{"formula": "Na5NiO2S", "sg": "P4/mmm, tetragonal", "xc": "r2SCAN meta-GGA", "theoretical density [g cm⁻³]": 2.39}
{"formula": "BiGaCrO5 (bismuth gallium chromium oxide)", "sg": "C2/c, monoclinic", "xc": "r²SCAN+U", "theoretical density [g cm⁻³]": 7.07}
{"formula": "AgFeCr2O8 (silver iron chromium oxide)", "sg": "P-3m1, trigonal", "xc": "r²SCAN+U", "theoretical density [g cm⁻³]": 4.01}
{"formula": "intermetallic Mg7Zn2Ga2", "sg": "C2/m, monoclinic", "xc": "r2SCAN meta-GGA", "theoretical density [g cm⁻³]": 3.41}
{"formula": "Cs2CuF6 (cesium copper fluoride)", "sg": "I4/mmm, tetragonal", "xc": "r2SCAN meta-GGA", "remark": "elastically unstable", "theoretical density [g cm⁻³]": 4.14}
{"formula": "ScMg2Zr4", "sg": "Cmmm", "xc": "r2SCAN meta-GGA", "theoretical density [g cm⁻³]": 4.57}
{"formula": "intermetallic La8Co3Rh2", "sg": "C2/m, monoclinic", "xc": "r2SCAN meta-GGA", "theoretical density [g cm⁻³]": 6.57}
{"formula": "BaCu2ZrSe4 (barium copper zirconium selenide)", "sg": "I222, orthorhombic", "xc": "r²SCAN+rVV10", "theoretical density [g cm⁻³]": 5.27}
{"formula": "Tb2CuGe6 (terbium copper germanide)", "sg": "Amm2, orthorhombic", "xc": "r2SCAN meta-GGA", "theoretical density [g cm⁻³]": 7.76}
{"formula": "Rb3YF6", "sg": "Fm-3m", "xc": "r2SCAN meta-GGA", "theoretical density [g cm⁻³]": 3.49}
{"formula": "Ba2Pt3CuSb4", "sg": "P-4m2", "xc": "r2SCAN meta-GGA", "theoretical density [g cm⁻³]": 9.67}
{"formula": "Pd5AgAs2 (palladium silver arsenide)", "sg": "Immm, orthorhombic", "xc": "r2SCAN meta-GGA", "theoretical density [g cm⁻³]": 9.89}